Simulation summary

compound & system & functional & remark & barrier height ΔE‡ above the adsorbed pre-reaction complex [eV] & transition state energy ETS referenced to the free reactants [eV] \\
\hline
OH-terminated α-quartz SiO2(0001) (geminal silanols, 9.7 OH/nm²) & etch step (*O)Si(OH)3 + H2O(g) + NH3(g) → *OH + NH3(g) + Si(OH)4(g) (H2O breaking the last Si-O back bond, with NH3 as the proton's relay; once the site has reacted with 1 H2O), cell area 1.44 nm² & r2SCAN+rVV10 & this method missed its lab check on barriers & 0.91 & -0.40 \\